First-principles data

BTe3O3F15 (space group P63/m) (+3% biaxial strain in the (0001) plane) was studied in HSE06+D3, where its effective mass of electrons equals 1.17 m₀.
LiHTe (space group Pmc21) (+0.75% biaxial strain in the (100) plane) was studied in rev-vdW-DF2 (remark: doubtful), where its effective mass of electrons equals 0.45 m₀.
tetragonal Sr2IrCoSi2 (space group P-4m2) was studied in HSE06, where its ΔE_f equals -0.58 eV atom⁻¹.
orthorhombic Zr3AlSe (space group Cmcm) was studied in HSE06, where its V/N equals 21.3 Å³/atom.
monoclinic AgCuO2 (space group P2_1/c) was studied in WC (remark: doubtful: it includes the strain energy of another functional's geometry), where its ΔE_f equals -0.34 eV atom⁻¹.
Within HSE12, Pt2PdFe3 (space group P3m1) is found to have a calculated E_g of 0.00 eV.
Within HSE06+D3, C13H6S12 (space group P-1) (at 0.5 GPa) is found to have a calculated E_g of 1.72 eV.
Within PET-MAD-S 1.6 (machine-learned potential), orthorhombic RhIn2 (space group Fddd) is found to have an arithmetic mean of the Voigt and Reuss shear moduli of 33.85 GPa, an isotropic Young's modulus in the Voigt–Reuss–Hill (VRH) scheme of 90.70 GPa, a Poisson's ratio ν_H in the Hill approximation of 0.340, a longitudinal wave velocity of the polycrystalline aggregate of 3.857 km/s, a transverse sound velocity v_t of the polycrystalline aggregate of 1.900 km/s and a θ_D from the mean sound velocity of 235.4 K.
Within HSE06, tetragonal Ag4Cu3Al (space group I4/mmm) is found to have a calculated E_g of 0.00 eV.
Within PBEsol, tetragonal YFe2Al2 (space group I4/mmm) (spins alternating (110) planes) is found to have a net spin moment of 0.00 μ_B/atom.
Within SCAN, trigonal Ga2Al2PAs3 (space group P3m1) (+1% uniaxial strain along [0001]) is found to have a calculated E_g of 1.38 eV.
monoclinic C32H16O6 (space group P2_1/c) (at 3 GPa) was studied in HSE06+D3(BJ) (remark: doubtful: the cell isn't fully relaxed), where its calculated minimum vertical band gap equals 1.476 eV.